formula  space group  functional  result
Al8 Rh2 Si1  C2/m, No. 12  r2SCAN  lightness (L*) 81; CIELAB a* (+ red, − green) 1; b* -3; CIE 1976 a,b chroma 3
C4H4CuN3O3  Pnma, No. 62  r2SCAN  r2SCAN band gap without spin-orbit coupling 1.07 eV
KPd2S3  R-3m  r2SCAN  formation energy relative to the convex hull 0.0 meV atom⁻¹; cohesive energy (E_coh) 3.71 eV atom⁻¹; volumetric mass density 4.21 g/cm³
F1 Fe1 Nb1 O3  P2_1/m, No. 11  r2SCAN+U  average atomic basin volume of iron from Bader analysis 10.4 Å3; average atomic basin volume of niobium from Bader analysis 9.4 Å3; average atomic basin volume of oxygen from Bader analysis 13.9 Å3; average atomic basin volume of fluorine from Bader analysis 13.3 Å3